LDA on r²SCAN+rVV10 geometries gives a vacuum-separated ZrO2 (010) slab containing 6 cation planes and constructed from the non-centrosymmetric orthorhombic structure (space group Pca2_1) (polar c axis, 1 NH substituting for O per face in a 27 Å² surface cell) (remark: not checked against measurements) a γ_surf (mean of both faces, relative to the crystal and free NH3 and H2O at 0 K) of 2.79 J/m², a formation energy relative to bulk monoclinic P21/c and gas-phase NH3 and H2O at 0 K of 819.2 meV per cation, a bulk energy difference ΔE, parent phase minus monoclinic (P21/c) phase of 40.1 meV per cation and a substitution energy relative to the clean slab, per O replaced by NH, with NH3 as reactant and H2O as by-product (negative if exothermic) of 1.446 eV.
HSE06 on r²SCAN+rVV10 geometries predicts that a free-standing (001) film of 8 cation layers cut from monoclinic (P21/c) HfO2 (bare) (remark: not checked against measurements) has a γ_surf (mean of both faces) of 1.62 J/m², an energy with respect to the bulk monoclinic (P21/c) phase of 332.5 meV per cation and an absolute vacuum-level difference between the two surfaces of 0.01 eV.
LDA on r²SCAN+rVV10 geometries gives a free-standing (110) film of 8 cation layers cut from polar orthorhombic (Pca21) Hf0.5Zr0.5O2 (polar axis c, Hf and Zr in alternate planes, at -1.5% biaxial strain, bare) (remark: not checked against measurements) a γ_surf (mean of both faces, relative to the equally strained crystal) of 1.87 J/m², an energy with respect to strain-free monoclinic bulk (P21/c) of 561.1 meV per cation, an energy of the corresponding bulk at the same strain with respect to unstrained monoclinic (P21/c) bulk of 41.0 meV per cation and an absolute vacuum-level difference between the two surfaces of 0.01 eV.